## zinc-blende CdTe [F4̄3m], Ge-for-Te substitution
r2SCAN+rVV10 with HSE06 band edges results
remark: spin-orbit coupling matters here, and is left out; may be too deep
transition level above valence band (+2/0): 0.30 eV
transition level below conduction band (+2/0): 1.27 eV

## rutile TiO₂, complex formed by a F-for-O substitution and an Al-for-Ti substitution, charge +1, spin 1/2, about C1 symmetry, nucleus: F with 1 Al at 1.92 Å and 2 Ti at 2.16 to 2.21 Å, part of the defect, 2.78 Å from the atom with the most spin
PBEsol on HSE06 geometries results
remark: in a test radical the isotropic part was over 25% off the all-electron value
isotropic ¹⁹F hyperfine coupling a: -6.53 MHz
axial ¹⁹F hyperfine coupling b (A∥ = a + 2b): -0.23 MHz

## COOH on Rh(111) at an initial Cp coverage of 1.3 nm⁻², cell cross-section 1.57 nm^2
optB88-vdW//rev-vdW-DF2 results
remark: the same calculation in rev-vdW-DF2 missed its lab check on clean surfaces; the clean surface's cell may differ in width
change in adsorption energy from the clean surface (positive if weaker): -0.09 eV

## tetragonal P42/nmc ZrO₂ with Y substituting 12.5% of the cation sites and charge-compensating vacancies on 3.12% of the O sites, εxx = εyy = +2% referred to the polar phase's (111) plane, this phase's own lowest-energy orientation, one SQS realization, Zr₂₈Y₄O₆₂
r2SCAN+rVV10 results
remark: this method missed its lab check; the polar phase is strongly distorted; a more distorted form of the stress-free polar phase is lower; the tetragonal cell is distorted, and is tetragonal only on average
energy relative to the polar Pca21 film: -41.2 meV per formula unit

## H-covered Ge(111) with one adatom bound to each topmost Ge, etch step Br2(g) → Br (on a further Ge) + Br (on a further Ge), with the surface's Ge-Ge and Ge-Ge parted, and Ge-H formed (the first reaction of Br2 near the Ge-Ge back bond of (*Ge)GeBr3), supercell cross-section 1.25 nm²
r2SCAN+rVV10 results
remark: its k-points omit Γ, so the gap may be too wide
highest occupied level of the slab (before the step, relative to vacuum): -5.29 eV
lowest unoccupied level of the slab (before the step, relative to vacuum): -3.80 eV

## hexagonal GaN, complex formed by an interstitial F atom and a Mg-for-Ga substitution, charge -1, spin 1/2, about Cs symmetry, nucleus: N with 4 Ga at 1.94 to 1.96 Å, 2.77 Å from the atom with the most spin
PBEsol on HSE06 geometries results
isotropic ¹⁴N hyperfine coupling a: 12.0 MHz
axial ¹⁴N hyperfine coupling b (A∥ = a + 2b): 4.77 MHz
quadrupole coupling eQVzz/h of ¹⁴N: 0.15 MHz
net spin on the atom (in its Voronoi cell): 0.092 electrons

## amorphous In-Ga-Zn oxide (In:Ga:Zn = 3:2:1), Ga atom (neighbours O at 1.81, 1.85 and 1.93 Å; H at 1.66 Å; nearest metal In at 3.16 Å; 1.66 Å from the defect) at an O vacancy holding one H (charge +1; as H on metal; the missing O was bonded to 2 In, 1 Ga and 1 Zn; nearest metals Ga at 1.9 Å, Zn at 2.1 Å, In at 2.3 Å, In at 2.7 Å and In at 3.2 Å)
HSE06 ΔSCF on r2SCAN geometries results
remark: not checked against measurements; a learned potential made the glass; without the cell's charged background, about 0.2 eV higher per unit of positive charge
core-level Ga 2p binding-energy shift (relative to its element's mean in the defect-free film): 0.23 eV

## clean HfN(100) surface, recoil ejection of Hf from the surface, T = 0 K, cell area A = 0.82 nm², E_recoil = 10.5 eV, outward and ⊥ surface, Hf bound to 5 substrate N atoms, height −0.14 Å relative to the topmost atom, single trajectory
r2SCAN molecular dynamics results
kinetic energy of the Hf along the normal (at 16.08 fs): 9.69 eV
kinetic energy of the Hf along the normal (at 32.89 fs): 8.03 eV
kinetic energy of the Hf along the normal (at 49.74 fs): 5.69 eV
kinetic energy of the Hf along the normal (at 72.19 fs): 3.38 eV
kinetic energy of the Hf along the normal (at 103.07 fs): 2.30 eV
kinetic energy of the Hf along the normal (at 136.75 fs): 1.61 eV

## the reaction AlClI2* → AlI2* + Cl* on Al-terminated NiAl(100)
harmonic transition-state theory on rev-vdW-DF2 results
remark: this method missed its lab check on barriers; an adsorbate has partly split
log10 of the backward rate constant in s⁻¹ (300 °C, per site at unit coverages): 8.9

## amorphous HfO₂ bearing 6.7 fluorine atoms per square nanometer, intact adsorbed H2O2, 0.84 nm⁻² coverage
r2SCAN on r2SCAN+rVV10 geometries results
remark: one small patch, and a learned potential made the glass; the surface is metastable, as it has a lower form; a bond of the surface opens
shift of the vacuum level by the adsorbate (relative to the adsorbate-free surface): -0.44 eV

## surface reaction SiH₂I₂(a) → SiHI₂(a) + H(a) on the Si termination of Mo₃Si(110) in the presence of 8.9 preadsorbed Si atoms per nm², cell cross-section 1.35 nm^2
r2SCAN+rVV10//rev-vdW-DF2 results
remark: the same calculation in rev-vdW-DF2 missed its lab check on clean surfaces' barriers; an adsorbed state may be short-lived; DFT didn't follow the whole path
reverse activation barrier from the separately adsorbed products: 1.18 eV

## a-InGaZnO (In:Ga:Zn = 1:1:2), O atom (bonded to 1 In, 1 Ga and 2 Zn; 2.99 Å from the defect) at an O vacancy holding one H (charge -1; as H on metal; the missing O was bonded to 2 In and 2 Zn; nearest metals Zn at 1.9 Å, In at 2.1 Å, Zn at 2.7 Å, In at 3.0 Å and Ga at 3.2 Å)
LAK on r2SCAN geometries results
remark: such values missed their lab check; a learned potential made the glass; metals trap two of the electrons, and in HSE06 such forms are almost never as stable as charge +1
quadrupole coupling C_Q of ¹⁷O: 1.82 MHz